Calculated properties

The (010) facet of La3Al3Si (lanthanum aluminum silicide) [Imm2] (t_film = 4.4 Å) was studied in HSE12+SOC, where its electronic density of states near the Fermi level (within about 0.2 eV) equals 0.503 states/eV per atom.
Within r2SCAN+SOC, the (10-10) facet of SrAgCu2Sb2 (strontium silver copper antimonide) [P-3m1] (t_film = 11.4 Å) is found to have an electronic density of states near the Fermi level (within about 0.2 eV) of 0.425 states/eV per atom.
Within DFT (PBEsol), P substituting for Se (site 2 of 3) in In4S3Se3 [Cm] (1 in 9) (remark: doubtful: the moment doesn't fit the electron count, so bands are partly filled on this k-mesh) is found to have a total spin magnetic moment of the cell of 0.543 μ_B and a largest local spin magnetic moment μ_spin of 0.099 μ_B.
Within OFR2, ScFeSi (scandium iron silicide) [P-62m] (remark: doubtful: it includes the strain energy of another functional's geometry) is found to have a formation energy of -0.59 eV/atom.
Within r2SCAN+rVV10, a (11-20)-oriented Hf4SbAs2P surface [P-6m2] (t_film = 3.8 Å) is found to have an electronic density of states near the Fermi level (within about 0.2 eV) of 0.478 states/eV per atom.
Within r2SCAN meta-GGA, YInSe2 (yttrium indium selenide) [R-3m] is found to have a Voigt–Reuss–Hill shear modulus of 23.78 GPa, a polycrystalline Young's modulus (Hill) of 59.75 GPa, a single-crystal elastic constant C11 of 75.54 GPa, a single-crystal elastic constant C12 of 20.68 GPa, a single-crystal elastic constant C13 of 25.47 GPa and a single-crystal elastic constant C33 of 73.19 GPa.
Within r2SCAN+SOC, intermetallic Ta3Al [Cmcm] is found to have a V/N of 17.3 Å^3/atom.
The (100) surface of HfMn2P2 [I4/mmm] (7.6 Å film) was studied in PET-OMat-S (machine-learned potential), where its surface formation energy equals 2.12 J m-2.
Within PET-OMat-S (machine-learned potential), intermetallic MnFe2Ni3 [Amm2] is found to have a bulk modulus of 106 GPa.
A (001) film of La3Pt2Cu4 (about 8 Å thick ({10-11} on the underlying hexagonal axes), with Ni for the outermost Cu) was studied in MVS, where its electronic density of states near the Fermi level (within about 0.2 eV) equals 0.445 states/eV per atom.
intermetallic RuCo4Ni [Amm2] was studied in DFT (PBEsol), where its net spin moment equals 1.03 μ_B/atom.
Within TASK, a neutral missing lanthanum atom (v_La) in double perovskite La2NiPtO6 (40-atom supercell) (remark: doubtful: the moment doesn't fit the electron count, so bands are partly filled on this k-mesh) is found to have a total spin magnetic moment of the cell of 7.478 μ_B and a largest local spin magnetic moment μ_spin of 1.698 μ_B.
Germanium substituting for phosphorus (Ge_P) (next to 2 Al, 1 Ga and 1 P) in GaAlP2 (gallium aluminum phosphide) [C2/m] (1 of 16 replaced) was studied in HSE06 hybrid DFT (remark: doubtful: it includes the strain energy of another functional's geometry), where its substitution energy equals 1.94 eV.
HfSnS2Te2 [P-3m1] was studied in optB88-vdW, where its electronic density of states near the Fermi level (within about 0.4 eV) equals 0.251 states/eV per atom.
Within HSE06 hybrid DFT, a (100)-oriented rubidium tin trichloride surface [P2_1/m] (t_film = 5.5 Å) is found to have an average nearest-neighbor distance ⟨dNN⟩ of 2.649 Å, a film thickness measured between the outermost atomic centers of 3.247 Å and a minimum interatomic distance of 2.474 Å.
The (100) facet of Y4ScAs5 (yttrium scandium arsenide) [I4/m] (t_film = 9.0 Å) was studied in BLYP, where its CBM depth below vacuum equals 3.69 eV.
A two-dimensional (2D) nanosheet of gallium(III) sulfide was studied in r2SCAN meta-GGA, where its ionization potential equals 6.93 eV.
Within BEEF-vdW, the (010) facet of ScGaN2 (scandium gallium nitride) [C2/m] (t_film = 7.7 Å) (remark: doubtful: the cell's symmetry or starting geometry may have kept it from a lower structure) is found to have a CBM depth below vacuum of 4.02 eV.
Ca substituting for Mg in NaMgSb [P4/nmm] (1 in 16) was studied in HSE06 hybrid DFT, where its substitution energy equals -0.31 eV.
Within DFT (PBEsol), gallium substituting for aluminum (Ga_Al) in intermetallic Mg3Zn8Al [R3m] (1 of 4 replaced) is found to have a substitution energy of -0.06 eV.
a (110)-oriented intermetallic Sr4Mg5La surface [P4/mmm] (t_film = 11.5 Å) was studied in vdW-DF, where its electron work function equals 1.60 eV.
K5HBr4 [I4/mmm] was studied in DFT (PBEsol), where its single-crystal elastic constant C33 equals 34.90 GPa, its single-crystal elastic constant C44 equals 5.39 GPa, its Poisson's ratio (Voigt–Reuss–Hill average) equals 0.265, its aggregate compressional wave velocity VP equals 3.189 km s⁻¹, its polycrystalline transverse sound velocity equals 1.802 km s⁻¹ and its Debye temperature (elastic) equals 185.1 K.
ruthenium dioxide [C2/m] was studied in TASK, where its electronic density of states near the Fermi level (within about 0.2 eV) equals 0.482 states/eV per atom.
The (10-10) facet of Sr2CdO3 (strontium cadmium oxide) [P-3m1] (t_film = 9.2 Å) was studied in HSE06 hybrid DFT, where its average nearest-neighbor distance ⟨dNN⟩ equals 2.272 Å, its film thickness measured between the outermost atomic centers equals 8.378 Å and its minimum interatomic distance equals 2.081 Å.
Within DFT (PBEsol), LiCuZnHfS4 [P222] is found to have an average nearest-neighbor distance around Li (CN = 4) of 2.372 Å.
Lu3TeSe2H3 [R32] was studied in r2SCAN meta-GGA, where its bulk modulus equals 83 GPa.
In6Se3S5 [Cm] was studied in r2SCAN meta-GGA, where its average nearest-neighbor distance around S (CN = 4) equals 2.651 Å and its average nearest-neighbor distance around Se (CN = 4) equals 2.757 Å.
Within r2SCAN meta-GGA, a (110)-oriented intermetallic SrLa5In4 surface [P4/mmm] (t_film = 5.5 Å) is found to have a surface formation energy of 0.69 J m-2.
Zr4NiGe (zirconium nickel germanide) [I422] was studied in r2SCAN meta-GGA, where its unit-cell edge length a equals 6.541 Å, its unit-cell edge length c equals 5.401 Å, its calculated density equals 7.131 g/cm³, its average nearest-neighbor distance ⟨dNN⟩ equals 2.772 Å and its minimum interatomic distance equals 2.700 Å.
Within optB86b-vdW, the (0001) surface of Ir2CoAl4 [R-3m] (13.3 Å film) is found to have a computed band gap of 0.00 eV.
Within LDA (VWN), intermetallic Y2CoZn [Fm-3m] is found to have an electronic density of states near the Fermi level (within about 0.4 eV) of 0.767 states/eV per atom.
A neutral missing potassium atom (v_K) (9-fold site) in K7TaAs4 (potassium tantalum arsenide) [Pmn2_1] (24-atom cell, μi = μi(pure element)) was studied in PET-OMat-S (machine-learned potential), where its ΔEf equals 0.73 eV.